a learned potential, on a structure that the potential relaxed and DFT didn't gives BeBS2 (space group I-42m) a volume by a learned potential, on a structure that it relaxed and DFT didn't of 16.60 Å³ per atom, a formation energy by a learned potential, on a structure that it relaxed and DFT didn't of -0.668 eV per atom and an energy above rivals by a learned potential, on a structure that it relaxed and DFT didn't of 257 meV per atom.